Computed values

formula; case; functional; remark; activation barrier (from the adsorbed state) [eV]; transition-state energy (relative to the separated reactants) [eV]
amorphous HfO2 with 6.7 OH per nm²; reaction OH* + iPrOH → OiPr* + H2O (iPrOH = isopropanol), 1.19 nm² cell; HSE06-D3(BJ)//r2SCAN+rVV10; "r2SCAN+rVV10 missed its lab check on barriers; one patch of a glass that a learned potential made"; 0.61; -0.64
amorphous Si3N4 with 4.3 NH2 and 4.3 NH per nm²; etch step (*N)3SiF + HF(g) + H2O(g) → (*N)2SiF2 + *NH + H2O(g) (HF breaking the Si-N back bond, with H2O as the proton's relay), site with one Si atom initially bonded to one F (1.59 Å) and three N (1.73, 1.76, 1.78 Å), 1.16 nm² surface cell; HSE06-D3(BJ)//r2SCAN+rVV10; "r2SCAN+rVV10 missed its lab check on barriers; its edge-sharing tetrahedra may be unusually reactive; one patch of a glass that a learned potential made; one site of one small amorphous model; the surface is metastable, as it has a lower form"; 1.34; -0.13